the gas-phase dissociative electron attachment e⁻ + LaH(OMe)2 → LaH(OMe) + OCH3⁻ was studied in ωB97M-V//ωB97X-D3(BJ) (remark: not checked against measurements), where its thermochemical threshold E_th(0 K) equals 3.36 eV.

Au2Ba (P6/mmm) was studied in PBEsol + Boltzmann transport with electron-phonon scattering (remark: the same calculation in r2SCAN missed its lab check on Hall coefficients for a constant mean free path), where its ordinary low-field Hall coefficient R_H for B ∥ a at 295 K (negative for electrons) equals -7.08 ×10⁻¹⁰ m³/C, its weak-field ordinary Hall constant at 295 K for a c-axis field (positive if hole-like) equals -6.71 ×10⁻¹⁰ m³/C, its directional mean of the ordinary Hall coefficient for ω_cτ ≪ 1 at 295 K (R_H < 0 for electrons) equals -6.96 ×10⁻¹⁰ m³/C and its μ_Hall (295 K, e-ph scattering only, from direction-averaged quantities) equals 38 cm²/(V s).

Within HISS, Sn_Ga-H complex near the a-Al2O3/a-InGa3Zn2O8 interface (z = 2.2 Å into amorphous InGa3Zn2O8, with z = 0 at interface 1) (remark: one site in one model; not checked against measurements) is found to have a binding energy E_b referenced to an isolated H atom, positive for a bound state, for the Fermi level at the valence band maximum of amorphous InGa3Zn2O8 of 5.95 eV, a binding energy of H relative to a free H atom (positive if bound), Fermi level at midgap of amorphous InGa3Zn2O8 of 4.04 eV and a binding energy E_b referenced to an isolated H atom, positive for a bound state, for the Fermi level at the conduction band minimum of amorphous InGa3Zn2O8 of 2.14 eV.

Within one-shot HSE06 on r2SCAN+rVV10 orbitals and geometries, an unsupported slab model of β-Ga2O3(-201) built from 6 cation layers of the C2/m crystal (2×1 slab with HF adsorbed on both sides, 2 per 45 Å² on each, indexed to a 12.2 × 3.0 × 5.8 Å cell) (remark: not checked against measurements; sensitive to the arrangement of H; the k-mesh can miss a band edge) is found to have an ionization energy averaged over both surfaces of 7.96 eV, an electron affinity referenced to the mean vacuum level of the two surfaces of 3.54 eV and a computed energy gap (counting any surface states) of 4.42 eV.

Within rev-vdW-DF2//r2SCAN+rVV10, the etch step (*Si)SiF3 + HF(g) → *SiH + SiF4(g) (HF breaking the last Si-Si back bond; once the site has reacted with 2 HF) on Si0.5Ge0.5(100)-(2×1), with one H on each dimer atom (at a site where one Si atom starts bonded to F at 1.58, F at 1.59, F at 1.59, Si at 2.33 Å, 1.22 nm² cell) (remark: not checked against measurements; one random arrangement of the alloy) is found to have an adsorption energy of the reactant in the initial state, negative when bound of -0.25 eV, an energy of the separated products relative to the separated reactants of -1.42 eV, an E(adsorbed products) − E(separated reactants) of -1.65 eV and a desorption energy of the product molecule of 0.22 eV.

N on O's site in amorphous In-Zn oxide (In:Zn = 1:5) (at an O site originally bonded to Zn at 1.95 Å, Zn at 1.96 Å, Zn at 1.96 Å, Zn at 2.01 Å) was studied in DFT-r2SCAN (remark: a learned potential made the glass; not checked against measurements, and a related check on crystals missed; one site in one model), where its (+/-) defect level above the top of the valence band equals 0.44 eV.

Within DFT-r2SCAN, an O vacancy (charge +1; the missing O was bonded to 3 In; nearest metals In at 2.1 Å, In at 2.3 Å, In at 3.0 Å, Zn at 3.4 Å and Zn at 3.4 Å) in amorphous indium gallium zinc oxide with an atomic ratio of In:Ga:Zn = 3:1:2 (remark: not checked against measurements; a learned potential made the glass; it may ionize in a larger cell; this form is never the stable one in HSE06) is found to have a standard deviation σ of the entire In, Ga and H hyperfine pattern in ESR of 441.9 mT, an rms width of the whole ESR spectrum from In, Ga and H hyperfine coupling with the dominant nucleus omitted of 51.1 mT and a fractional spin participation ratio in a supercell of approximately 170 atoms of 0.039.

gaseous Mn(OH)(CO)3⁻ (anion of: tricarbonyl(hydroxo)manganese) was studied in ωB97M-V//ωB97X-D3(BJ), where its ground-state spin multiplicity (2S + 1) equals 2.

an adlayer of NH3 on Al-terminated θ-CuAl2(001) (1.46 nm² cell) was studied in rev-vdW-DF2 (remark: not checked against measurements), where its average chemisorption or physisorption energy per adsorbate at 0.7 per nm², negative if bound equals -0.91 eV, its average chemisorption or physisorption energy per adsorbate at 2.7 per nm², negative if bound equals -0.85 eV, its average chemisorption or physisorption energy per adsorbate at 4.1 per nm², negative if bound equals -0.75 eV and its average chemisorption or physisorption energy per adsorbate at 5.5 per nm², negative if bound equals -0.68 eV.

Within r2SCAN with half a core hole, an O atom (neighbours Zn at 1.99 Å (which has 4 O), Zn at 2.07 Å (5 O), In at 2.13 Å (4 O), In at 2.16 Å (4 O); 2.43 Å from the defect) at an O vacancy (charge 0; the missing O was bonded to 4 In; nearest metals In at 2.0 Å, In at 2.0 Å, In at 2.5 Å, In at 3.0 Å and Zn at 3.4 Å) in amorphous indium gallium zinc oxide with an atomic ratio of In:Ga:Zn = 10:1:1 (1 eV smearing, energy calibration from the experimental ZnO peak position) (remark: not checked against measurements; a learned potential made the glass; it may ionize in a larger cell) is found to have an O K-edge XAS peak cross-section (1st of 3 peaks) of 1.11 Mb, an oxygen K-edge photoabsorption cross section at peak 2 of 3 of 0.60 Mb and a maximum cross-section of the 3rd of 3 peaks in the O K-edge absorption spectrum of 0.64 Mb.

Y-doped wurtzite AlN with Y on 16.7% of cation sites ((0001) epitaxial film, biaxial strain of 0%, alloy modelled by one Al40Y8N48 SQS, spatially uniform P reversal passing through hexagonal BN-like layers) was studied in DFT (LDA) (remark: not checked against measurements), where its transition-state energy for polarization switching, relative to the initial polar state equals 364.3 meV per formula unit and its energy difference between the reversed and initial states at fixed dopant positions equals 4.8 meV per formula unit.

Slip by 1/3[11-20] on the (0001) plane in aluminium oxide (Al2O3) (R-3c) (slip between atomic layers separated by 0.48 Å) was studied in HSE06 on r2SCAN geometries (remark: not checked against measurements; the true top may lie between two points), where its unstable SFE with both in-plane and out-of-plane relaxation equals 2537 mJ/m².

Within HSE06 on r2SCAN geometries, an O atom (bonded to 2 In, 1 Ga and 1 Zn at 1.82 to 2.45 Å) in amorphous In-Ga-Zn oxide (In:Ga:Zn = 5:1:6) (defect-free, quenched sample 4) (remark: such values missed their lab check; a learned potential made the glass) is found to have an oxygen-17 quadrupolar coupling C_Q of 4.25 MHz.

The reaction Si-O + H2O → Si-OH + H-O of one molecule with one Si-O bond in densified SiO2 glass (lowest-lying among such bonds considered) was studied in PBE0-D3(BJ) on r2SCAN+rVV10 geometries (remark: the same calculation in r2SCAN+rVV10 missed its lab check on reaction energies; the glass is a bond-switching model), where its Δ_rE relative to the infinitely separated molecule and glass, negative if exoergic equals -0.86 eV.

Within DFT-PBEsol, lithium and vanadium co-doped zinc blende AlN, 4.17 at.% Li and 4.17 at.% V on the cation sublattice (0 GPa, Al44Li2V2N48 quasirandom supercell, single configuration) (remark: not checked against measurements) is found to have a cell parameter a of 4.387 Å.

Within ωB97M-V//ωB97X-D3(BJ), the WF + F channel of gas-phase WF2 dissociation (remark: not checked against measurements; a ground state's spin is unsure) is found to have a bond dissociation energy (BDE) at 0 K of 6.61 eV.

Within PBE0-D3(BJ), gaseous BMe2(OCH2CF3) is found to have a shortest B-C bond length (center to ligand) of 1.564 Å, a longest B-C bond length, centre to ligand of 1.574 Å, a r(B-O) between the central atom and the ligand of 1.371 Å, an IAO partial charge of the central B atom of 0.49 e and a Bader partial charge on the B centre of 2.12 e.

Within LAK on r2SCAN geometries, an O vacancy (charge +1; the missing O was bonded to 2 In and 2 Ga; nearest metals Ga at 1.8 Å, Ga at 2.2 Å, In at 2.5 Å, In at 2.6 Å and In at 3.6 Å) in amorphous In-Ga oxide (In:Ga = 3:1) (remark: not checked against measurements; a learned potential made the glass; it may ionize in a larger cell; this form is never the stable one in HSE06) is found to have a standard deviation σ of the entire In, Ga and H hyperfine pattern in ESR of 99.3 mT, an rms width of the whole ESR spectrum from In, Ga and H hyperfine coupling with the dominant nucleus omitted of 26.6 mT and a fractional spin participation ratio in a supercell of approximately 180 atoms of 0.033.

The reaction [C2H6N]* + Mo(PhEt)2 → [C2H6N]Mo(PhEt)* + PhEt (Mo(PhEt)2 = bis(ethylbenzene)molybdenum) at a full inhibitor layer of bis(dimethylamino)dimethylsilane (bound by SiMe2(NMe2)2 → SiC4H12N* + C2H6N*; 1.1 per nm²), less one molecule per cell, on bare TiN(100) (1.78 nm² cell) was studied in optB88-vdW//r2SCAN+rVV10 (remark: not checked against measurements; from a constrained structure, not a true saddle; its electronic state is in doubt; the true top may be higher), where its activation energy E_a referenced to the adsorbed state equals 2.16 eV.

A Si atom (bonded to 2 O at 1.62 to 1.64 Å and 2 N at 1.72 to 1.74 Å; 1.2 Å into the amorphous SiO2 from the interface) in a stack of nitrided SiO2/Si(001) was studied in HSE06 ΔSCF (remark: atoms' shifts narrowly missed their lab check; one small model of the interface; the frozen core made Si's shifts 12% too large in test molecules; includes this model's interface dipole), where its Si 2p binding energy shift relative to the average inside the Si layer equals 3.23 eV.

Within DFT-r2SCAN, Mg on Hf's site in monoclinic HfO2 (P21/c) (net spin 0 μB at charge 0 and 1 μB at charge -1) (remark: one charge is never the lowest (negative U); such values missed their lab check) is found to have an E_rel (q = -1, from the q = 0 geometry) of 3.96 eV.

Within DFT-r2SCAN, cation-anion co-doped bulk AlN in the graphite-like hexagonal phase (sheets held planar, Ti replacing 4.17% of cations and C replacing 4.17% of anions) (0 GPa, Al46Ti2C2N46 quasirandom supercell, single configuration) (remark: not checked against measurements) is found to have a cell parameter a of 3.305 Å and a c lattice parameter of 4.163 Å.

Within rev-vdW-DF2, the reaction SiHCl3* → SiHCl2* + Cl* on Si-terminated hexagonal MoSi2(10-11) (remark: not checked against measurements) is found to have a reaction energy for separately adsorbed reactants and products of -0.79 eV.

the CCCO* fragmentation step giving C2* + CO* on an Ru(10-15) slab was studied in optB88-vdW//rev-vdW-DF2 (remark: the same calculation in rev-vdW-DF2 missed its lab check), where its forward activation barrier from the adsorbed reactant equals 0.25 eV.

Within r2SCAN+rVV10, the etch step (*Si)Si(OH)3 → *Si(OH) + Si(OH)2(g) (Si(OH)2 leaving) on Si(111) with a single hydrogen atom chemisorbed on each first-layer silicon atom (lateral cell size: 1.15 nm²) (remark: the saddle covers only part of the step) is found to have a zero-point correction to the activation barrier of -0.05 eV.

A Ga atom (neighbours O at 1.84, 1.87, 1.93 and 2.15 Å; H at 1.73 Å; nearest metal Ga at 3.10 Å; 1.73 Å from the defect) at an O vacancy holding one H (charge +1; as H on metal; the missing O was bonded to 2 In and 1 Ga; nearest metals Ga at 1.7 Å, In at 2.2 Å, In at 2.3 Å, Zn at 2.7 Å and Zn at 3.5 Å) in amorphous indium gallium zinc oxide with an atomic ratio of In:Ga:Zn = 4:2:3 was studied in HSE06 ΔSCF on r2SCAN geometries (remark: not checked against measurements; a learned potential made the glass; without the cell's charged background, about 0.2 eV higher per unit of positive charge), where its Ga 2p chemical shift in binding energy, referenced to the average of all Ga sites in the defect-free film equals 0.22 eV.

the Lu adatom on Al-terminated L12 Al3Lu(110) (ideal cut, lowest-energy termination) was studied in PBEsol + transition-state theory with r2SCAN vibrations (remark: the same calculation in r2SCAN missed its lab check on pure metals' adatoms; its lowest form is Lu on Al's site plus Al adatom; this ideal face wouldn't be stable in equilibrium), where its log10 of the defect diffusivity perpendicular to [001] in cm²/s at 300 °C equals -11.1, its log10 [δ_sD_s (cm³/s)] across [001], 100 °C, stoichiometric compound equals -33.7, its log10 [δ_sD_s (cm³/s)] across [001], 300 °C, stoichiometric compound equals -25.1 and its log10 [δ_sD_s (cm³/s)] across [001], 400 °C, stoichiometric compound equals -22.7.

An O atom (bonded to 1 In, 1 Ga and 1 Zn; 3.24 Å from the defect) at an O vacancy holding one H (charge -1; as H on metal; the missing O was bonded to 1 In and 2 Ga; nearest metals Ga at 1.5 Å, Ga at 1.7 Å, In at 2.7 Å, Zn at 3.1 Å and In at 3.5 Å) in amorphous indium gallium zinc oxide with an atomic ratio of In:Ga:Zn = 1:3:2 was studied in HSE06 on r2SCAN geometries (remark: such values missed their lab check; a learned potential made the glass; metals trap two of the electrons, and in HSE06 such forms are almost never as stable as charge +1), where its oxygen-17 quadrupolar coupling C_Q equals 4.88 MHz.

the gas-phase dissociation AlMe3(NCMe)⁺ → AlMe2(NCMe)⁺ + CH3 (NCMe: acetonitrile) was studied in ωB97M-V//ωB97X-D3(BJ) (remark: not checked against measurements), where its dissociation energy D_0 equals 0.50 eV.

Within HSE06 on r2SCAN geometries, an O atom (bonded to 2 Ga and 1 Zn; 1.51 Å from the defect) at interstitial H (charge -1; as a hydroxyl; nearest metals Ga at 2.4 Å, Zn at 2.6 Å, Ga at 2.6 Å, In at 2.7 Å and In at 2.9 Å) in a-InGaZnO4 obtained at a quenching rate of 3 K ps⁻¹ (remark: such values missed their lab check; a learned potential made the glass; metals trap two of the electrons, and in HSE06 such forms are almost never as stable as charge +1; includes a lasting rearrangement of the glass) is found to have an oxygen-17 quadrupolar coupling C_Q of 3.86 MHz.

Within harmonic transition-state theory on r2SCAN+rVV10//rev-vdW-DF2, the elementary step Al(CH3)Br2* + * → Al(CH3)Br* + Br* on Al3Ti(110) with Al termination (remark: the same calculation in rev-vdW-DF2 missed its lab check on barriers) is found to have a lg(k_fwd/s⁻¹) at 200 °C of 11.0, a lg(k_fwd/s⁻¹) at 300 °C of 11.3, a lg(k_fwd/s⁻¹) at 400 °C of 11.5, a log10 k_b (s⁻¹ per site, unit coverages) at 300 °C of 12.2 and a log10 of the reaction probability per gas-surface collision at 300 °C of 0.0.

Within ωB97M-V/SMD//B3LYP-D4, the aqueous-phase reaction of OH⁻ with Si(SiH3)2F-SiH3 (Si cluster model) that breaks the Si-Si bond (with 3 extra explicit water molecules and 1 M etchant, via an associative route) (remark: this method missed its lab check) is found to have a reactant complex (RC) electronic energy relative to infinitely separated reactants of -40.4 kJ/mol, a ΔE_elec of TS1 (Si–O formation, H transfer) vs. separated reactants of -41.3 kJ/mol, an electronic energy change from the separated reactants to the first intermediate (adduct) of -88.3 kJ/mol, a relative electronic energy of the second intermediate (bond cleaved, new group at the center, separated reactants set to zero) of -58.6 kJ/mol, an electronic energy of the third transition state (hydrogen transfer) with respect to the separated reactants of -53.0 kJ/mol and an electronic energy of the exit-channel complex relative to the separated-reactant asymptote of -167.7 kJ/mol.